Calculated properties

Task: estimate the r2SCAN+rVV10 on r2SCAN geometries result for the recoil ejection of Zr from the surface of bare ZrN(100) surface (kick along the outward normal to the Zr atom, which has 5 Zr-N bonds to the surface and lies 0.14 Å below the highest atom, 0.84 nm² cell at 0 K) (remark: not checked against measurements; the free atom's calculated spin isn't the real one's).
Answer: energy cost of removing a neutral zirconium atom with all atomic positions fixed 10.12 eV

Task: estimate the HSE06 ΔSCF on r2SCAN+rVV10 geometries result for a surface N atom (bonded to 3 H and Si; donating an H bond to Br, donating an H bond to N; 0.1 Å below the adsorbate-free surface's top heavy atom) beside reacted HBr (split into Br (with no bond to the surface) and H (on N)) on α-cristobalite SiO2(101) with 4.9 NH2 per nm² (coverage 0.61 per nm²) (remark: its lab check passed, but had no case like this; one of several forms of this termination; the surface is metastable, as it has a lower form; other products may be lower).
Answer: N 1s binding energy (referenced to the vacuum level of the adsorbate-free surface, calibrated to one measured line) 404.96 eV

Task: estimate the G0W0@ωB97X-D3(BJ)//ωB97X-D3(BJ) result for gaseous AuCl(N2) (name: chloro(dinitrogen)gold) (remark: not checked against measurements).
Answer: electron binding energy of occupied level 1, numbered downward from the highest with degenerate levels taken together 10.2 eV, electron binding energy of occupied level 2, numbered downward from the highest with degenerate levels taken together 10.7 eV, electron binding energy of occupied level 3, numbered downward from the highest with degenerate levels taken together 12.0 eV, electron binding energy of occupied level 4, numbered downward from the highest with degenerate levels taken together 13.0 eV, electron binding energy of occupied level 5, numbered downward from the highest with degenerate levels taken together 13.0 eV and electron binding energy of occupied level 6, numbered downward from the highest with degenerate levels taken together 17.8 eV

Task: estimate the optB88-vdW//rev-vdW-DF2 result for the elementary step RhCl(PF3)2* + Si* ⟶ Rh(PF3)2* + SiCl* on Si-precovered Rh(211) at 4.5 Si per nm² (1.78 nm² cell) (remark: the same calculation in rev-vdW-DF2 missed its lab check on clean surfaces' barriers; the clean surface was searched harder than the layer; the clean surface's cell may differ in width).
Answer: transition-state destabilization relative to the clean surface, both energies referenced to the gas (positive = less stable) -0.06 eV

Task: estimate the HISS result for an N vacancy with added OH near the interface of Si3N4 on the polar faces of GaN (1.4 Å into the GaN from interface 1, the Ga face, (0001), of GaN against Si3N4) (remark: one site in one model; the passivant doesn't stay bonded at the defect; includes a wider rearrangement of the stack; the same calculation in HSE06 missed its lab check).
Answer: defect transition level (+2/0) above E$_V$ of GaN 2.32 eV

Q: What does r2SCAN ΔSCF on r2SCAN+rVV10 geometries give for an F atom (bonded to C; one of 6 alike) of intact adsorbed hexafluoroacetylacetone (enol) on bare InP(110) (coverage 0.68 per nm²) (remark: not checked against measurements)?
A: The core-level F 1s binding-energy shift relative to F bonded to C in gaseous Hhfac, a mean over 6 such atoms is -1.87 eV, the initial-state part of the F 1s shift (relative to F bonded to C in gaseous Hhfac, a mean over 6 such atoms) is -0.54 eV and the final-state (screening) part of the F 1s shift (relative to F bonded to C in gaseous Hhfac, a mean over 6 such atoms) is -1.33 eV.

Task: estimate the HSE06 result for a V_O–2H complex near the Al$_2$O$_3$/GaN(0001) interface (2.7 Å into the amorphous Al2O3 from interface 1, the Ga face, (0001), of GaN against Al2O3) (remark: one site in one model; includes a wider rearrangement of the stack; a lower structure may be missing; not checked against measurements).
Answer: binding energy (positive if bound) relative to 2 separate atoms of interstitial H 5.1 Å into the amorphous Al2O3 (Fermi level at mid-gap of GaN) -3.63 eV and binding energy (positive if bound) relative to 2 separate atoms of interstitial H 5.1 Å into the amorphous Al2O3 (Fermi level at the CBM of GaN) 1.07 eV

Task: estimate the HSE06+D3(BJ) result for the S_O substitutional defect near the interface of amorphous HfO$_2$ on 1L MoS$_2$ (1.2 Å into the amorphous HfO2 from interface 1, at a site bonded to 3 Hf) (remark: one site in one model; a metastable level; includes a wider rearrangement of the stack; not converged with the cell's size; this method missed its lab check; includes rebonding).
Answer: configuration coordinate displacement ΔQ for the +4/+3 transition 25.5 amu^½ Å

Q: What does r2SCAN+rVV10 give for the reaction Hf* + 4 F* + 4 CH3OH(g) → Hf vacancy + Hf(OCH3)4(g) + 4 HF(g) at a top Hf atom (originally bonded to 6 F; already out on the surface, 6.3 Å from its lattice site) on fluorinated monoclinic HfO2(-111), with 18.3 F per nm² (in a rebuilt form of the surface, 1.31 nm² cell) (remark: this method missed its lab check on which materials etch; the surface has many rebuilt forms, and lower ones may exist; the surface is metastable, as it has a lower form)?
A: The overall reaction energy per removed atom is 4.48 eV.

Q: What does r2SCAN give for W (bcc) sigma-5 (210)[001] symmetric tilt boundary containing Mg (one solute atom per 0.90 nm²) (remark: not checked against measurements)?
A: The FS segregation energy with the solute in its most stable site on either fracture surface, substitutional site in bulk W as zero (negative = bound) is -2.94 eV.

Task: estimate the r2SCAN+rVV10 + transition-state theory with a kT/h prefactor result for a normal As-As bond close to the interface between Al$_2$O$_3$ and the As-terminated In$_{0.5}$Ga$_{0.5}$As(001) surface (1.2 Å into the In0.5Ga0.5As from interface 1, the upper As-terminated (001) face of In0.5Ga0.5As against Al2O3, total charge 0, reaction: among the atoms of As-As + NH3, a step that breaks As-Al, O-Al and N-H and forms As-H) (remark: one path at one site in one model; a more direct path may be much lower; the products have a lower arrangement; not checked against measurements).
Answer: log10 of the ZPE-corrected reverse rate constant in s⁻¹ at 125 °C 1.1 and log10 of the ZPE-corrected reverse rate constant in s⁻¹ at 400 °C 6.1

Q: What does r2SCAN molecular dynamics give for the recoil ejection of AlF3 from the surface of α-Al$_2$O$_3$(1$\bar{1}$02) fluorinated with 8.2 nm⁻² terminal F and 8.2 nm⁻² bridging F (kick along the outward normal to the group AlF3 as a whole with ligands that it shared with its neighbours, which has 3 Al-O and 4 F-Al bonds to the surface and whose Al lies 1.57 Å below the highest atom, 1.22 nm² cell at 0 K, one trajectory after a recoil of 9.952 eV) (remark: may be off, as the trajectory didn't conserve energy well)?
A: The restoring force on AlF$_3$ at 12.6 fs is 6.26 eV/Å, the restoring force on AlF$_3$ at 24.73 fs is 5.36 eV/Å, the restoring force on AlF$_3$ at 42.53 fs is 2.42 eV/Å, the restoring force on AlF$_3$ at 62.77 fs is 1.87 eV/Å, the restoring force on AlF$_3$ at 89.35 fs is 1.05 eV/Å and the restoring force on AlF$_3$ at 121.43 fs is 0.43 eV/Å.

Task: estimate the r2SCAN result for the 9 O atoms (those within 4 Å of the defect) at an O vacancy holding one H (charge -1; as H on metal; the missing O was bonded to 4 Zn; nearest metals Zn at 1.9 Å, Zn at 1.9 Å, Zn at 2.0 Å, Zn at 2.5 Å and In at 3.0 Å) in amorphous ternary oxide containing indium and zinc in a mole ratio of 1 to 5 (remark: not checked against measurements; a learned potential made the glass; it may ionize in a larger cell; metals trap two of the electrons, and in HSE06 such forms are almost never as stable as charge +1; without the cell's charged background, about 0.2 eV higher per unit of positive charge).
Answer: average O 1s XPS binding-energy shift (initial-state approximation, referenced to the same atoms without the defect) -0.03 eV

Q: What does HSE06 give for interstitial O near the Si$_2$N$_2$O/Si(001) interface (0.6 Å into the Si from interface 2, bonded to 2 Si at charge 0, bonded to 2 Si at charge -2) (remark: one site in one model; one charge is only metastable; its rebonding leaves an atom further out short of a bond; the defect moves or rebonds away from this site; this method missed its lab check)?
A: The thermodynamic transition level ε(0/-2) relative to the Si valence band maximum is 2.02 eV, the trap level depth E$_c$ − E$_t$ for the 0/-2 transition, relative to E$_c$ of silicon is -0.89 eV, the 0/-2 trap level above the valence band edge of amorphous Si$_2$N$_2$O is 3.73 eV, the E$_C$ − E$_t$ (0/-2, a-Si$_2$N$_2$O) is 1.27 eV, the thermodynamic transition level ε(-1/-2) relative to the Si valence band maximum is -0.14 eV and the trap level depth E$_c$ − E$_t$ for the -1/-2 transition, relative to E$_c$ of silicon is 1.27 eV.

Task: estimate the r2SCAN result for the (110) twin boundary in monoclinic HfO$_2$ with Al substituted on a Hf site (substituting for Hf 3.6 Å from the boundary plane, charge -1, one solute atom per 1.15 nm²) (remark: not checked against measurements; no finite-size charge correction).
Answer: solute segregation energy, referenced to a substitutional site in bulk HfO$_2$ (negative values favour segregation) -0.33 eV

Q: What does HSE06 give for Ca on Ga's site next to a vacancy of N in wurtzite GaN (P63mc) (charge +1, spin 1/2, about Cs symmetry, nucleus: Ga with 4 N at 1.93 to 1.99 Å, 3.04 Å from the atom with the most spin, mean of 2 alike) (remark: rough, as it's sensitive to the k-mesh; the isotropic part lacks core polarization)?
A: The ⁶⁹Ga isotropic hyperfine coupling is 29.6 MHz and the ⁶⁹Ga anisotropic hyperfine parameter b (A∥ = a + 2b) is 1.71 MHz.

Task: estimate the r2SCAN result for O-vacancy defect near the interface between GeO$_2$ and Ge(111) (4.7 Å into the amorphous GeO2 from interface 1, at a site bonded to 2 Ge) (remark: one site in one model; one charge is only metastable; the same calculation in HSE06 missed its lab check).
Answer: thermodynamic transition level ε(+2/+1) relative to the Ge valence band maximum -0.41 eV, thermodynamic transition level ε(+2/0) relative to the Ge valence band maximum -1.09 eV and thermodynamic transition level ε(+1/0) relative to the Ge valence band maximum -1.77 eV

Q: What does ωB97M-V/SMD//B3LYP-D4 give for the Ti-O bond-breaking reaction in wet etching of Ti silicate by aqueous HCl (cluster model TiF$_3$-OSi(OH)$_3$) (3 further explicit waters, etchant at 1 mol/L, its parts already together, a path on which the metal first binds the new group) (remark: this method missed its lab check; the change with temperature is unreliable; rough, as its top isn't a saddle; the metal has fewer neighbors than in many solids, so may react far more easily than its film; the metal may hold too few waters; ωB97M-V's barriers on metals are below measured ones; forms with a further bridge, which can be much lower, were left out)?
A: The activation free energy at 80 °C (largest rise from the reactants or any earlier minimum) is 42.7 kJ/mol and the base-10 logarithm of the per-bond Eyring rate in s⁻¹ at 80 °C and a pre-associated etchant concentration of 1 mol L⁻¹ is 6.5.

Q: What does HISS give for interstitial O near the interface of SiO$_2$ on Si$_{0.75}$Ge$_{0.25}$(001) strained to Si (1.7 Å into the Si0.75Ge0.25 from interface 1, bonded to 3 Si at charge +2, bonded to 2 Si at charge 0, Fermi level at the VBM of Si0.75Ge0.25, against O2 molecules) (remark: one site in one model; not checked against measurements)?
A: The formation energy of the defect with charge q = +2 is -3.74 eV and the formation energy of the defect with charge q = 0 is -4.63 eV.

Task: estimate the HISS result for nitrogen incorporated on the oxygen sublattice (N$_\text{O}$) in cubic Y$_2$O$_3$ (Ia$\bar{3}$) (net spin 0 μB at charge +1 and 1 μB at charge 0) (remark: one charge is never the lowest (negative U); the spin is unsure; a lower electronic state was found; one vibration describes it poorly; such values missed their lab check).
Answer: Huang-Rhys parameter for charge state +1, from the relaxed geometry of charge state 0 28, effective harmonic phonon energy of the q = +1 potential energy curve in the +1/0 configuration coordinate diagram 78 meV, Huang-Rhys parameter for charge state 0, from the relaxed geometry of charge state +1 110 and effective harmonic phonon energy of the q = 0 potential energy curve in the +1/0 configuration coordinate diagram 41 meV

Task: estimate the HSE06 result for the phosphorus-titanium pair (P$_\text{Si}$–Ti$_\text{Si}$) in β-Si$_3$N$_4$ (charge 0, spin 1/2, about C1 symmetry, nucleus: Ti with 4 N at 1.91 to 1.98 Å, part of the defect and with the most spin) (remark: transition-metal guests' couplings missed their lab check; much of the isotropic part may be the PAW potential's error; the orbital term is left out, and may be large).
Answer: ⁴⁷Ti isotropic hyperfine coupling constant 31.6 MHz

Q: What does harmonic transition-state theory on r2SCAN+rVV10//rev-vdW-DF2 give for the reaction AlH3(N(CH3)3)* → AlH3* + N(CH3)3* on Al-terminated Al3Ti(110) precovered with 15.0 F per nm² (1.4 nm² cell) (remark: the same calculation in rev-vdW-DF2 missed its lab check on clean surfaces' barriers; the surface itself rearranges; the layer rearranges into a lower form than its reference; an adsorbed state may be short-lived; it may split as it lands; counts from the reactant's rearranged layer; may include a further rebuilding of the surface; may be too fast, as any rise to the separated fragments isn't counted)?
A: The log10 of the forward rate constant in s⁻¹ at 200 °C is -3.3, the log10 of the forward rate constant in s⁻¹ at 300 °C is -0.5 and the log10 of the forward rate constant in s⁻¹ at 400 °C is 1.4.

Task: estimate the HISS result for technetium incorporated on the zirconium sublattice (Tc$_\text{Zr}$) in monoclinic ZrO$_2$ (P2$_1$/c) (net spin 1 μB at charge -2 and 2 μB at charge -3) (remark: the spin is unsure; a lower electronic state was found; one charge is never the lowest (negative U); the host also self-traps holes; such values missed their lab check).
Answer: E$_{em}$ for hole capture at q = -3 (vertical, if radiative) 3.87 eV

Task: estimate the ωB97X-D3(BJ) result for an intermediate of the gas-phase reaction Ru(cyclo[CHCHCHCHN])(EtCp) + Si(NH2)4 → Ru(cyclo[CHCHCHCHN])(NH2) + Si(NH2)3(cyclo[C(CH2CH3)CHCHCHCH]) (singlet, with both the old and the new bonds; second reactant: a molecular model of an amino group; surface modeled: silicon nitride).
Answer: Si–C distance (bond formed in the reaction) 1.94 Å and Mayer bond order of the Si–C bond formed in the reaction 0.84

Task: estimate the HSE06 on r2SCAN geometries result for an O atom (neighbours Ga at 1.93 Å (which has 4 O), Ga at 1.97 Å (5 O), Ga at 1.99 Å (3 O), Zn at 2.07 Å (4 O); 3.2 Å from the defect) at an O vacancy holding one H (charge 0; as H on metal; the missing O was bonded to 3 Ga; nearest metals Ga at 1.7 Å, Ga at 2.0 Å, Ga at 2.0 Å, Zn at 3.5 Å and Ga at 3.5 Å) in amorphous ternary oxide containing gallium and zinc in a mole ratio of 2 to 1 (remark: not checked against measurements; a learned potential made the glass; this form is never the stable one in HSE06).
Answer: ¹⁷O isotropic hyperfine coupling constant -59.1 MHz, oxygen-17 principal hyperfine parameter A of smallest magnitude -52.1 MHz, ¹⁷O hyperfine tensor eigenvalue of second-largest magnitude -52.2 MHz and largest-magnitude principal component of the oxygen-17 hyperfine interaction -73.0 MHz

Task: estimate the ωB97X-V result for a ligand-exchange intermediate for NiCl$_2$(g) + SiH$_2$Cl$_2$(g) → NiHCl(g) + SiHCl$_3$(g) (triplet, with both the old and the new bonds).
Answer: nickel–chlorine distance for the bond that the reaction cleaves 2.41 Å, Mayer bond order of the Ni–Cl bond broken in the reaction 0.42, silicon–hydrogen distance for the bond that the reaction cleaves 1.66 Å, Mayer bond order of the Si–H bond broken in the reaction 0.50, Ni–H distance (bond formed in the reaction) 1.64 Å and Mayer bond order of the Ni–H bond formed in the reaction 0.45

Q: What does RPBE on rescaled r2SCAN geometries give for a free-standing 0.46 nm diameter [110] nanowire of Pt2Si (I4/mmm) (6 atoms per repeat, as Pt4Si2, 300 K, current along the wire) (remark: not checked against measurements; partly reconstructed from the ideal cut)?
A: The ballistic quantum conductance at ΔE$_F$ = -0.2 eV is 1.20 G₀, the ballistic quantum conductance at ΔE$_F$ = -0.1 eV is 1.92 G₀, the ballistic quantum conductance at ΔE$_F$ = +0.1 eV is 2.53 G₀ and the ballistic quantum conductance at ΔE$_F$ = +0.2 eV is 3.00 G₀.

Q: What does r2SCAN+rVV10 with HSE06 band edges give for interstitial platinum (Pt$_\text{i}$) in stibnite Sb$_2$S$_3$ (remark: a further charge may be stable; a lower state may be missing)?
A: The q$_{max}$ (stable charge states) is 4 e and the lowest thermodynamically stable charge state is -2 e.

Task: estimate the r2SCAN with semicore states result for a Zn atom (bonded to 4 O at 1.93 to 2.02 Å) in amorphous In-Zn oxide (In:Zn = 1:2) (defect-free, quenched sample 4) (remark: such values missed their lab check; a learned potential made the glass).
Answer: electric quadrupole interaction constant C_Q(⁶⁷Zn) 14.8 MHz

Q: What does r2SCAN+rVV10 give for the etch step Cl(g) → Cl (on its neighbour Si), with the surface's Si-Si parted (the first reaction of Cl• near the Si-Si back bond of (*Si)2(*SiH)SiCl) on Si(100)-(2×1), with one H on each dimer atom (1.18 nm² cell) (remark: its electronic state is in doubt; the etchant has already bound at the start; the path was followed in a higher electronic state; the saddle may be that of another motion)?
A: The ΔZPE from the path's initial state to the transition state is -0.03 eV.

Q: What does rev-vdW-DF2 give for the reaction CoCp2(g) + 5/7 (CH3)3CNH2(g) → Co(s) + 15/7 CpH(g) + 5/7 CH3C(CH2)NH2(g) (remark: this method missed its lab check, putting depositions too far uphill)?
A: The ΔE$_{rxn}$ (electronic) is 0.94 eV, the ΔG$_{rxn}$ (200 °C, each gas at 1 bar) is -0.04 eV, the ΔG$_{rxn}$ (300 °C, each gas at 1 bar) is -0.23 eV and the ΔG$_{rxn}$ (400 °C, each gas at 1 bar) is -0.41 eV.

Task: estimate the DD-PBE0 on r2SCAN+rVV10 geometries result for a TiO$_2$/GeO$_2$ superlattice (anatase structure, (100) orientation) (2 and 1 cation planes in turn, stress-free, space group Imma) (remark: not checked against measurements).
Answer: calculated bandgap energy 4.1 eV